{"compound": "Au2 Mg1 Pd6", "space_group": "P42/mnm, #136", "method": "r²SCAN", "ρλ figure of merit along the worst transport axis [×10⁻¹⁶ Ω m²]": 12.8}
{"compound": "Bi6 Ca5 Sn2", "space_group": "Pbam, #55", "method": "r²SCAN+rVV10", "n(Sn 5s) per atom summed over filled states": 1.5, "barycentre of the filled part of the Sn 5s band referenced to the Fermi energy [eV]": -7.91, "n(Sn 5p) per atom summed over filled states": 2.7, "n(Bi 6s) per atom summed over filled states": 1.8, "barycentre of the filled part of the Bi 6s band referenced to the Fermi energy [eV]": -11.01, "n(Bi 6p) per atom summed over filled states": 4.1}
{"compound": "O5 Sc2 Ti1", "space_group": "Cmc21, #36", "method": "r²SCAN", "shear modulus G [GPa]": 71.3, "Young's modulus of elasticity [GPa]": 188, "Poisson ratio": 0.32, "ρ [g/cc]": 3.62, "bulk modulus −V(∂P/∂V) [GPa]": 172, "universal anisotropy index A^U": 0.71}
{"compound": "Cu1 Eu2 O14 S2 Te2", "space_group": "P-1, #2", "method": "r²SCAN+U", "E_f [eV per atom]": -1.92}
{"compound": "CoSn2F6·6H2O", "space_group": "P-1, #2", "method": "r²SCAN+U+rVV10", "nearest-neighbour O–H distance [Å]": 0.98, "nearest-neighbour H–F distance [Å]": 1.62, "nearest-neighbour Co–O distance [Å]": 2.05, "nearest-neighbour Sn–F distance [Å]": 2.07}
{"compound": "C10H12Cu2N10O2", "space_group": "P21/c", "method": "r²SCAN+rVV10", "compression modulus [GPa]": 18}
{"compound": "Ag1 Ir1 Ni2 O6", "space_group": "R3, #146", "method": "r²SCAN+U", "μ0M [T]": 0.23, "Fermi-level spin polarization [%]": -52}
{"compound": "C4H6CdO6", "space_group": "P-1, #2", "method": "r²SCAN+rVV10", "nearest-neighbour H–O distance [Å]": 0.98, "nearest-neighbour H–C distance [Å]": 1.08, "nearest-neighbour C–O distance [Å]": 1.25, "nearest-neighbour Cd–O distance [Å]": 2.28}